Calculated properties

| formula | symmetry | case | functional | remark | result |
|---|---|---|---|---|---|
| A15 V3Ge | Pm-3n | - | rev-vdW-DF2 | - | density of states within about 0.2 eV of the Fermi level 1.489 states/eV per atom |
| monoclinic Sn$_4$S$_3$Se$_5$ | Cm | Cm-ordered, unlike-pair fraction 33% | PBE+D3(BJ) | - | energy relative to the Cm order with 46% unlike pairs 1.911 meV/atom |
| NaFeS2O8 | C2/m | - | PBEsol | - | calculated band gap 0.63 eV |
| VAl | P-6m2 | on the lattice of TiAl | PBEsol | - | mean distance to the nearest neighbour 2.836 Å; mean distance from the V site to its 12 nearest neighbours 2.842 Å |
| tetragonal ZnLaScO$_4$ | I4mm | - | PBEsol | - | mean electron mass 0.66 m_e |
| hexagonal MnTe (manganese telluride) | P6$_3$/mmc | applied [0001]–[11-20] shear of +1.12% | PBEsol | - | mean distance to the nearest neighbour 2.769 Å; shortest distance from Mn to its first shell of neighbours 2.769 Å; longest distance from Mn to its first shell of neighbours 3.119 Å |
| hexagonal ZrN (zirconium nitride) | P6$_3$/mmc | - | SevenNet-0 (machine-learned potential) | without LO-TO splitting | top optical phonon 377 cm-1 |
| trigonal TaNbS$_2$Se$_2$ | P3m1 | - | PBE+D3(BJ) | - | density 6.844 g/cm³; mean distance to the nearest neighbour 2.507 Å; lattice constant a 3.365 Å; lattice constant c 12.27 Å; mean distance from the Nb site to its 6 nearest neighbours 2.529 Å |